crystal & symmetry & system & theory & result \\
\hline
AgBiTa4O12 & P-1 & - & SevenNet-0 (machine-learned potential) & lowest optical phonon at the zone centre (negative if imaginary) 46.30 cm⁻¹ \\
MgIn2SiO6 & #187 & - & MACE-MPA-0 (machine-learned potential) & lowest optical phonon at the zone centre (negative if imaginary) 75.61 cm⁻¹ \\
RhPtAl2 & #123 & -1.5% biaxial strain in the (001) plane & PET-MAD-S 1.6 (machine-learned potential) & lowest optical phonon at the zone centre (negative if imaginary) 96.61 cm⁻¹ \\
MgZnO2 & #156 & +3% biaxial strain in the (0001) plane, other dimensions held & PBEsol & lowest optical phonon at the zone centre (negative if imaginary) 136.8 cm⁻¹; mean electronic relative permittivity 3.933; long-wavelength refractive index (mean over directions) 1.983 \\
SnCdSSe & #160 & - & PBEsol & lowest optical phonon at the zone centre (negative if imaginary) 70.55 cm⁻¹ \\
MgZn2O3 & #156 & -2% biaxial strain in the (0001) plane & PBEsol & lowest optical phonon at the zone centre (negative if imaginary) 51.26 cm⁻¹ \\
LaZrNO2 & #51 & - & MACE-MPA-0 (machine-learned potential) & lowest optical phonon at the zone centre (negative if imaginary) -229.4 cm⁻¹ \\
Al4AsSb3 & P-43m & - & PBEsol & lowest optical phonon at the zone centre (negative if imaginary) 64.75 cm⁻¹ \\
InAl3O6 & R-3 & - & r2SCAN & lowest optical phonon at the zone centre (negative if imaginary) 131.9 cm⁻¹; mean electronic relative permittivity 3.254; long-wavelength refractive index (mean over directions) 1.804; birefringence (extraordinary less ordinary index) -0.098 \\
cubic perovskite rubidium lead bromide & - & - & PBE+D3(BJ) & lowest optical phonon at the zone centre (negative if imaginary) -27.45 cm⁻¹ \\
Pt5SnPb & #123 & - & PET-MAD-S 1.6 (machine-learned potential) & lowest optical phonon at the zone centre (negative if imaginary) 58.65 cm⁻¹ \\
Al2NP & #160 & - & PBEsol & lowest optical phonon at the zone centre (negative if imaginary) 148.3 cm⁻¹ \\